First-principles data

DD-PBE0 on HSE06 geometries run on low quartz (silica), Sn on the Si site paired with a F interstitial defect (Sn_Si–F_i), charge 0, spin 1/2, about C1 symmetry, nucleus: Si with 4 O at 1.60 to 1.62 Å, 3.81 Å from the atom with the most spin (remark: HSE06, which gave the structure, may spread the hole too far) finished: integrated spin magnetization in the atom's Voronoi volume = 0.000 electrons
PBEsol on HSE06 geometries run on c-silicon, Ni at a substitutional site (Ni_Si), charge +1, spin 1/2, about C3v symmetry, nucleus: Si with 4 Si at 2.36 Å, 7.64 Å from the atom with the most spin, mean of 3 alike (remark: sensitive to the k-mesh) finished: integrated spin magnetization in the atom's Voronoi volume = 0.010 electrons
HSE06 run on monoclinic hafnium oxide, Cr on the Hf site (Cr_Hf), charge -2, spin 2, about C1 symmetry, nucleus: Cr with 4 O at 1.98 to 2.13 Å, part of the defect and with the most spin finished: integrated spin magnetization in the atom's Voronoi volume = 3.712 electrons, l = 0 projected spin population in the atom's PAW sphere = 0.053 electrons, p-projected spin magnetization within the atom's PAW sphere = 0.027 electrons, atomic d spin population ρd (PAW sphere) = 3.578 electrons
HSE06 run on 4H-SiC (P63mc), interstitial W, 4H polytype, charge +1, spin 1/2, about C3v symmetry, nucleus: Si with 4 C at 1.77 to 2.05 Å and 1 W at 2.21 Å, 2.21 Å from the atom with the most spin, mean of 3 alike finished: integrated spin magnetization in the atom's Voronoi volume = 0.020 electrons, l = 0 projected spin population in the atom's PAW sphere = -0.001 electrons, p-projected spin magnetization within the atom's PAW sphere = 0.003 electrons, atomic d spin population ρd (PAW sphere) = 0.004 electrons
PBEsol on HSE06 geometries run on β-Si3N4 (P63/m), vacancy of N, charge +2, spin 1/2, on the N site with 3 Si at a mean 1.73 Å, about Cs symmetry, nucleus: Si with 3 N at 1.68 Å, with the most spin (remark: this charge is never the stable one) finished: integrated spin magnetization in the atom's Voronoi volume = 0.198 electrons
HSE06 run on HfZrO4 (Pc), Cu on Hf's site, polar orthorhombic phase, Hf and Zr in alternate (001) planes, charge 0, spin 3/2, about C1 symmetry, nucleus: Cu with 6 O at 1.96 to 2.17 Å, part of the defect and with the most spin (remark: a lower, rearranged state exists) finished: integrated spin magnetization in the atom's Voronoi volume = 1.027 electrons, l = 0 projected spin population in the atom's PAW sphere = -0.009 electrons, p-projected spin magnetization within the atom's PAW sphere = -0.012 electrons, atomic d spin population ρd (PAW sphere) = 1.059 electrons